First-principles data

## SrIn2SnO6 [R-3], +1% biaxial strain in the (0001) plane, other dimensions held
DFT (PBEsol) results
remark: doubtful
hole conductivity effective mass (directional harmonic mean): 2.448 m_e

## iodine pentafluoride [Cmc21]
OFR2 results
remark: doubtful
hole conductivity effective mass (directional harmonic mean): 2.140 m_e

## C10H6Cl2N2S2 [P-1], at 1 GPa
HSE06+D3 results
remark: doubtful
hole conductivity effective mass (directional harmonic mean): 5.187 m_e

## C10H8As3O6V [C2]
DFT-LDA results
remark: doubtful
hole conductivity effective mass (directional harmonic mean): 3.721 m_e

## Al3GaN3P [P1]
DFT (r2SCAN) results
hole conductivity effective mass (directional harmonic mean): 0.380 m_e
energy per atom referenced to the Pm atomic arrangement: -16.00 meV/atom

## AgCdPS4 [I-4], on the lattice of NaCdPS4
DFT-LDA results
hole conductivity effective mass (directional harmonic mean): 0.986 m_e

## antimony trioxide [P63mc], at 4 GPa
DFT (PBEsol) results
hole conductivity effective mass (directional harmonic mean): 0.802 m_e

## BrI [Cmcm], -3% biaxial strain in the (001) plane
rSCAN results
remark: doubtful
hole conductivity effective mass (directional harmonic mean): 1.457 m_e

## C18H12N4 [P-1], +3% biaxial strain in the (001) plane
rVV10 results
remark: doubtful
hole conductivity effective mass (directional harmonic mean): 0.898 m_e

## HfTi3O8 [C2/m]
DFT (r2SCAN) results
hole conductivity effective mass (directional harmonic mean): 2.327 m_e

## AgAlGeO4 [I-4], -1.2% biaxial strain in the (001) plane
HLE17 results
remark: doubtful
hole conductivity effective mass (directional harmonic mean): 4.182 m_e

## Zn6TeS5 [P31m]
MN15-L results
hole conductivity effective mass (directional harmonic mean): 0.481 m_e

## AgGaSTe [Ima2], at 4.5 GPa
LAK results
hole conductivity effective mass (directional harmonic mean): 0.744 m_e

## Pb2ScBiO6 [Fm-3m], on the lattice of Pb2ScNbO6
DFT (PBEsol) results
remark: doubtful
hole conductivity effective mass (directional harmonic mean): 0.822 m_e

## KAgC2N2 [R-3m]
AM05 results
hole conductivity effective mass (directional harmonic mean): 2.894 m_e

## CsAlS2 [C2/c]
HLE17 results
hole conductivity effective mass (directional harmonic mean): 2.583 m_e

## Mg2MoO5 [Cmcm], at 15 GPa
DFT (PBEsol) results
hole conductivity effective mass (directional harmonic mean): 1.509 m_e

## Rb2SrSn2Te4 [C2/m]
DFT (r2SCAN) results
hole conductivity effective mass (directional harmonic mean): 0.650 m_e

## Ca3GeO5 [P-43m]
vdW-DF2 results
hole conductivity effective mass (directional harmonic mean): 2.226 m_e

## Ba3ZrTi2O9 [Cmmm], at 6 GPa
LAK results
remark: doubtful
hole conductivity effective mass (directional harmonic mean): 1.459 m_e

## ordered Ba0.25Ca0.75MgSbH [I4mm]
vdW-DF2 results
hole conductivity effective mass (directional harmonic mean): 0.448 m_e

## PbB2O3F2 [P31m]
r2SCAN+rVV10 results
hole conductivity effective mass (directional harmonic mean): 1.715 m_e

## C15H7Cl2N4O2 [P21/c], at 1 GPa
r2SCAN+D3(BJ) results
hole conductivity effective mass (directional harmonic mean): 0.943 m_e

## ordered SnCdS1.5Se0.5 [Pmm2]
DFT (r2SCAN) results
hole conductivity effective mass (directional harmonic mean): 0.741 m_e
median photon energy of the optical transitions: 4.325 eV

## BaCu2SiTe4 [I222]
TASK results
hole conductivity effective mass (directional harmonic mean): 0.491 m_e

## Ba2BiTaO6 [C2/m], -3% uniaxial strain along [010]
DFT (r2SCAN) results
remark: doubtful
hole conductivity effective mass (directional harmonic mean): 0.416 m_e

## CuGaP2Se6 [P-31c]
r2SCAN+D3(BJ) results
remark: doubtful
hole conductivity effective mass (directional harmonic mean): 0.813 m_e

## Sr2OTe [P4/nmm], at 8 GPa
DFT-LDA results
hole conductivity effective mass (directional harmonic mean): 0.545 m_e
median photon energy of the optical transitions: 5.628 eV

## C4Si [R3m]
GFN1-xTB (tight binding) results
hole conductivity effective mass (directional harmonic mean): 0.939 m_e

## carbon diselenide [Pnma]
r2SCAN+rVV10 results
hole conductivity effective mass (directional harmonic mean): 1.614 m_e

## RbKNaSb [P-6m2]
DFT (PBEsol) results
hole conductivity effective mass (directional harmonic mean): 0.691 m_e

## LaYAl2O6 [Imm2], at 9 GPa
vdW-DF-cx results
remark: doubtful
hole conductivity effective mass (directional harmonic mean): 1.037 m_e